Computed values

Calculations on VNb2LaO6 in Amm2 with G0W0@r2SCAN yield a computed minimum direct gap minus fundamental gap from G0W0, excluding exciton binding of 0.15 eV.
With HSEsol, we obtain for KNa2Zn3Sb3 in Cm a computed smallest direct band-gap energy Eg,dir of 1.26 eV and a ρ of 4.19 g/cm³.